Simulation summary

Within HSE06 hybrid DFT, the N_Si defect near the polar-face SiO2/4H-SiC interface (0.6 Å deep in 4H-SiC from interface 2, SiO2 on the (000-1) C face, 4-fold C-coordinated site) (remark: one site in one model; one charge is only metastable; includes a wider rearrangement of the stack; its depth differs with its charge; this method missed its lab check) is found to have a (+3/+2) charge transition level above the VBM of 4H-SiC of -1.39 eV, an E_CBM − ε(+3/+2) in 4H-SiC of 4.53 eV, a (+3/+2) charge transition level above the a-SiO2 VBM of 0.96 eV, a (+3/+2) charge transition level below the CBM of amorphous SiO2 of 6.51 eV, a (+2/+1) charge transition level above the VBM of 4H-SiC of -0.74 eV and an E_CBM − ε(+2/+1) in 4H-SiC of 3.87 eV.